First-principles data

- RhFeBaP2 (space group No. 119): HSE06 formation energy per atom -0.76 eV atom⁻¹
- CuRbTe (space group No. 187): PBEsol formation energy per atom -0.54 eV atom⁻¹
- InAgCa2Se4 (space group No. 121): LDA formation energy per atom -1.02 eV atom⁻¹
- NbTiY2Si2 (space group No. 115): r²SCAN formation energy per atom -0.74 eV atom⁻¹
- Ta2NbWCu2 (space group Cmmm): optPBE-vdW formation energy per atom 0.10 eV atom⁻¹
- SnCd6O8 (space group No. 225): MS1 formation energy per atom -1.19 eV atom⁻¹
- W2TaTi (space group No. 216): vdW-DF2 (remark: doubtful: it includes the strain energy of another functional's geometry) formation energy per atom -0.01 eV atom⁻¹
- AuPtW (space group No. 107): HSE06 formation energy per atom 0.03 eV atom⁻¹
- Al3PAsSb (space group No. 156): r²SCAN formation energy per atom -0.49 eV atom⁻¹
- Co2Si2Ge (space group No. 164): HSE06 formation energy per atom -0.09 eV atom⁻¹
- Pb3ZnS3Se (space group No. 160): r²SCAN+rVV10+SOC formation energy per atom -0.57 eV atom⁻¹
- SnCuNiRh (space group No. 216): PET-OMat-S (machine-learned potential) formation energy per atom -0.20 eV atom⁻¹
- GeSbS3 (space group No. 148): LDA (remark: doubtful: the reference from which the result counts may be unsound) formation energy per atom -0.34 eV atom⁻¹
- IrCsSe2 (space group No. 164): RPA@r²SCAN formation energy per atom -0.72 eV atom⁻¹
- AuPSeS (space group P1): rVV10 formation energy per atom -0.09 eV atom⁻¹
- AlInTiSc (space group No. 139): PBEsol formation energy per atom -0.36 eV atom⁻¹
- ZrAg2TeO6 (space group No. 146): HSE06 formation energy per atom -1.45 eV atom⁻¹
- ordered Cs0.5Rb0.5AgS (space group No. 99): PET-MAD-S 1.6 (machine-learned potential) formation energy per atom -0.76 eV atom⁻¹
- GaZn4Si (space group No. 47): LDA (remark: doubtful: it includes the strain energy of another functional's geometry) formation energy per atom 0.14 eV atom⁻¹
- Al2Ga2N3P (space group No. 8): BLYP (remark: doubtful: it includes the strain energy of another functional's geometry) formation energy per atom -0.61 eV atom⁻¹
- ordered MgS0.5Te0.5 (space group No. 160): PET-OMat-S (machine-learned potential) formation energy per atom -1.09 eV atom⁻¹
- AlRhI6 (space group No. 5): rVV10 formation energy per atom -0.83 eV atom⁻¹
- SnSc2P (space group No. 166): HSE06 formation energy per atom -1.18 eV atom⁻¹
- ordered Sn0.4Si0.2Ge0.4 (space group No. 44): r²SCAN formation energy per atom 0.09 eV atom⁻¹
- AgCuHfSe3 (space group Cmcm): optB86b-vdW (remark: doubtful: it includes the strain energy of another functional's geometry) formation energy per atom -0.66 eV atom⁻¹
- Bi4Se4IBr2Cl (space group Cm): r²SCAN+D4 (remark: doubtful: it includes the strain energy of another functional's geometry) formation energy per atom -0.70 eV atom⁻¹
- TiSi2S6 (space group P-31m): PBEsol formation energy per atom -0.73 eV atom⁻¹
- AgLi (space group No. 166): RPA@r²SCAN formation energy per atom -0.10 eV atom⁻¹
- BaSrIn2N2 (space group Imma): HSE06 formation energy per atom -0.36 eV atom⁻¹
- Al2CuSeTe3 (space group No. 1): PBEsol formation energy per atom -0.34 eV atom⁻¹
- ZnCuYLa (space group No. 99): WC formation energy per atom -0.24 eV atom⁻¹
- In3P2As (space group No. 8): PBEsol formation energy per atom -0.20 eV atom⁻¹